Computed values

KTl₂BSe₃(011) (space group P2₁/m, No. 11) by r2SCAN+rVV10 => surface energy γ 0.2 J m⁻²
columbite-type ZnV₂O₆(111) by r2SCAN => surface energy γ 0.7 J m⁻²
NbGaSi(151) (space group Cmcm, No. 63) by r2SCAN => surface energy γ 1.8 J m⁻²
Co₁₆PtSi₁₅(110) (space group Fm-3m, No. 225) by r2SCAN => surface energy γ 1.3 J m⁻²
Sc₅Sn₄(100) (space group Pnma, No. 62) by r2SCAN => surface energy γ 1.1 J m⁻²
Cs₁₆Hg₇BeI₈Br₂₄(100) (space group Cm, No. 8) by r2SCAN => surface energy γ 0.1 J m⁻²
Zn₂GaO₂N(11-20) (space group P6₃mc, No. 186) by r2SCAN => surface energy γ 1.4 J m⁻²
CrSeCl (space group Pmmn), (001) surface by r2SCAN+rVV10 => surface energy γ 0.1 J m⁻²